First-principles data

r²SCAN predicts that La2CrRh3As4 (P-4m2) has a principal EFG component V_zz at the La site of -0.95 ×10²¹ V/m², a La quadrupolar asymmetry parameter η_Q of 0.09, a magnitude of C_Q(La) of 4.74 MHz, a highest ν_NQR(La) of 1.02 MHz, a principal EFG component V_zz at the Cr site of -1.74 ×10²¹ V/m² and a Cr quadrupolar asymmetry parameter η_Q of 0.00.